formula, space group, theory, result
PdNiCo₂, P4/nmm, DFT (r2SCAN), Ni atomic magnetic moment μ(Ni) 0.82 μ_B; Pd atomic magnetic moment μ(Pd) 0.27 μ_B
PtPd₂Rh, P4/mmm, DFT (r2SCAN), Rh atomic magnetic moment μ(Rh) 1.24 μ_B; Pd atomic magnetic moment μ(Pd) 0.44 μ_B; Pt atomic magnetic moment μ(Pt) 0.25 μ_B
ZnNa₆F₁₂, R-3, DFT (r2SCAN), Zn atomic magnetic moment μ(Zn) 0.27 μ_B
ThFeBr, P-3m1, r²SCAN+rVV10, Fe atomic magnetic moment μ(Fe) 2.21 μ_B; Th atomic magnetic moment μ(Th) -0.35 μ_B
KCoVS3, P21/m, DFT (r2SCAN), Co atomic magnetic moment μ(Co) 2.04 μ_B; V atomic magnetic moment μ(V) -1.34 μ_B
Pd₂FeTi, P4/mmm, DFT (r2SCAN), Ti atomic magnetic moment μ(Ti) -0.87 μ_B; Fe atomic magnetic moment μ(Fe) 2.90 μ_B; Pd atomic magnetic moment μ(Pd) 0.09 μ_B
CrCoCs₂S₄, Fddd, r²SCAN+rVV10, Co atomic magnetic moment μ(Co) 2.15 μ_B; Cr atomic magnetic moment μ(Cr) -1.67 μ_B; S atomic magnetic moment μ(S) 0.11 μ_B
UIn₂NaI₆, R3, r²SCAN+U, U atomic magnetic moment μ(U) 2.86 μ_B